Computed values

Within LAK with a full core hole on r2SCAN geometries, an O atom (of a hydroxyl; neighbours Ga at 1.99 Å (which has 5 O), In at 2.25 Å (6 O), In at 2.28 Å (6 O); H at 1.008 Å; 1.01 Å from the defect) at interstitial H (charge +1; as a hydroxyl; nearest metals In at 2.6 Å, In at 2.6 Å, Ga at 2.6 Å, Ga at 2.7 Å and In at 3.0 Å) in amorphous In-Ga-Zn oxide (In:Ga:Zn = 3:2:1) (1 eV broadening, energy scale calibrated to ZnO's measured peak) (remark: not checked against measurements; a learned potential made the glass) is found to have an O K-edge absorption intensity at the top of peak 1 of 2 (as a cross section) of 0.80 Mb and a X-ray absorption cross-section σ at the 2nd of 2 O K-edge peaks of 1.10 Mb.
An O atom (neighbours Zn at 2.00 Å (which has 4 O), Zn at 2.05 Å (4 O), In at 2.11 Å (6 O), In at 2.15 Å (5 O)) in low-density amorphous structure of InGaZnO$_4$ at 4.75 grams per cubic centimetre (pristine, quenched model 6, 1 eV broadening, energies calibrated against the measured ZnO peak) was studied in r2SCAN with a full core hole (remark: not checked against measurements; a learned potential made the glass), where its O K-edge absorption intensity at the top of peak 1 of 3 (as a cross section) equals 1.17 Mb, its X-ray absorption cross-section σ at the 2nd of 3 O K-edge peaks equals 0.77 Mb and its photoabsorption cross-section σ at the 3rd of 3 O K-edge peaks equals 0.68 Mb.
An O atom (neighbours In at 2.09 Å (which has 6 O), In at 2.09 Å (6 O), In at 2.13 Å (6 O)) in In-Zn-O in the amorphous phase (In:Zn at. ratio 5:1) (pristine, quenched model 1, 1 eV broadening, energies calibrated against the measured ZnO peak) was studied in LAK with a full core hole on r2SCAN geometries (remark: not checked against measurements; a learned potential made the glass), where its O K-edge absorption intensity at the top of peak 1 of 2 (as a cross section) equals 0.89 Mb and its X-ray absorption cross-section σ at the 2nd of 2 O K-edge peaks equals 0.85 Mb.
An O atom (neighbours Ga at 1.92 Å (which has 4 O), Zn at 1.93 Å (4 O), Zn at 2.10 Å (4 O), Zn at 2.13 Å (4 O)) in Ga-Zn-O in the amorphous phase (Ga:Zn at. ratio 1:5) (pristine, quenched model 5, 1 eV broadening, energies calibrated against the measured ZnO peak) was studied in r2SCAN with a full core hole (remark: not checked against measurements; a learned potential made the glass), where its O K-edge absorption intensity at the top of peak 1 of 3 (as a cross section) equals 1.08 Mb, its X-ray absorption cross-section σ at the 2nd of 3 O K-edge peaks equals 1.01 Mb and its photoabsorption cross-section σ at the 3rd of 3 O K-edge peaks equals 0.51 Mb.